ordered PbZr$_{0.5}$Ti$_{0.5}$O$_3$ (R3m), substitutional Pt impurity at the Pb site, at the 3a Wyckoff position with 9 O nearest neighbours, average distance 2.77 Å; r²SCAN; Bader charge of the Pt atom in charge state +4 1.26 e; Bader charge of the Pt atom in charge state +3 1.10 e; Bader charge of the Pt atom in charge state +2 0.96 e; Bader charge of the Pt atom in charge state 0 0.76 e
calcium fluoride CaF$_2$ (Fm$\bar{3}$m), Pt at an interstitial site; r²SCAN; Bader charge of the Pt atom in charge state +1 0.60 e; Bader charge of the Pt atom in charge state 0 -0.03 e; Bader charge of the Pt atom in charge state -2 -1.25 e